Y2Sc3N5 (I4/mmm), O substituting for N (next to 6 Sc), 20% O
functional: rSCAN
calculated largest gap near EF: 0.317 eV
calculated gap between the highest occupied and lowest unoccupied levels: 0.000 eV

MgZnSi2N4 (P21), neutral magnesium antisite on the zinc site, supercell of 32 atoms
functional: HSE06@PBE
calculated largest gap near EF: 5.230 eV
calculated gap between the highest occupied and lowest unoccupied levels: 5.230 eV

Sn2GeSi5 (P-42m)
functional: HSE06@PBE
calculated largest gap near EF: 0.698 eV
calculated gap between the highest occupied and lowest unoccupied levels: 0.698 eV

ScZnInO4 (Imma)
functional: HSE06 hybrid DFT
calculated largest gap near EF: 3.830 eV
calculated gap between the highest occupied and lowest unoccupied levels: 3.830 eV

hafnium silicate (I-4m2), neutral oxygen vacancy, +1% biaxial strain in the (001) plane of the ordered structure, 24-atom supercell
functional: DFT (PBE)
calculated largest gap near EF: 3.635 eV
calculated gap between the highest occupied and lowest unoccupied levels: 3.635 eV
measured: undoped HfSiO4 (amorphous): band gap 6.0 eV

Al2GaP2As (Imm2)
functional: DFT (PBEsol)
calculated largest gap near EF: 1.321 eV
calculated gap between the highest occupied and lowest unoccupied levels: 1.321 eV

Cs2ClBr (P4/mmm)
functional: DFT-LDA
calculated largest gap near EF: 4.347 eV
calculated gap between the highest occupied and lowest unoccupied levels: 4.347 eV

Al4SnO8 (C2/m)
functional: AM05
calculated largest gap near EF: 3.445 eV
calculated gap between the highest occupied and lowest unoccupied levels: 3.445 eV

chalcopyrite BeSiAs2, neutral silicon vacancy, supercell of 32 atoms
functional: PBE0@PBE
remark: doubtful: the cell, or its vacuum, may be too small for this result
calculated largest gap near EF: 2.046 eV
calculated gap between the highest occupied and lowest unoccupied levels: 2.046 eV

Al3PAs2 (C222), neutral lithium interstitial, supercell of 24 atoms
functional: DFT-LDA
calculated largest gap near EF: 1.147 eV
calculated gap between the highest occupied and lowest unoccupied levels: 0.000 eV

MgZnSe2 (R3m)
functional: HSE06 hybrid DFT
calculated largest gap near EF: 2.769 eV
calculated gap between the highest occupied and lowest unoccupied levels: 2.769 eV

WMoS2Te2 (P3m1), neutral molybdenum antisite on the tellurium site (next to 3 Mo), supercell of 24 atoms
functional: HSE06@PBE
calculated largest gap near EF: 0.474 eV
calculated gap between the highest occupied and lowest unoccupied levels: 0.474 eV
total magnetization of the cell: 2 μ_B
largest single-site spin moment (m_max): 1.222 μ_B